Simulation summary

Calculations on MoCl5* → MoCl4* + Cl* on Mo(110) precovered with 23.2 B/nm² (slab cell with a surface area of 1.12 nm²) with optB88-vdW//rev-vdW-DF2 (remark: this method puts whole depositions too far uphill; an adsorbed state may be short-lived) yield a reaction energy (each species adsorbed separately) of -3.07 eV.

Calculations on Ni2ZrAl [Fm-3m] ((111) top surface, current along [10-1], single crystal with fully diffuse surfaces) with RPBE + a Boltzmann size-effect model (remark: not checked against measurements; its bulk resistivity comes from a calculation that missed its lab check; the lattice has imaginary phonons at 295 K in one or more functionals) yield a square-wire resistivity at 295 K (5 nm wide) of 82.4 μΩ cm, a square-wire resistivity at 295 K (10 nm wide) of 70.4 μΩ cm and a square-wire resistivity at 295 K (20 nm wide) of 64.7 μΩ cm.

With scalar-relativistic MP2, we obtain for an isolated pair of neutral Al and Cs atoms (lowest electronic state found, relative to the separate atoms) (remark: not checked against measurements) an interaction energy (1.3 Å apart) of 51.45 eV, an interaction energy (1.4 Å apart) of 36.92 eV, an interaction energy (1.5 Å apart) of 26.40 eV, an interaction energy (1.6 Å apart) of 18.87 eV, an interaction energy (1.8 Å apart) of 9.717 eV and an interaction energy (2 Å apart) of 5.065 eV.

With optB88-vdW//r²SCAN+rVV10, we obtain for the reaction O-H* + MoO2Cl2 → O-MoO2Cl* + HCl at a full inhibitor layer of butyltrihydroxysilane (bound by Si(nBu)(OH)3 + OH* → SiC4H11O3* + H2O; 3.6 per nm²) on amorphous Al2O3 with 7.2 OH/nm² (in-plane cell area 1.11 nm²) (remark: not checked against measurements; one patch of a glass that a learned potential made; the separated products may be too high; the slab has a lower form) a reaction energy (from the separated reactants to the separated products) of 0.02 eV.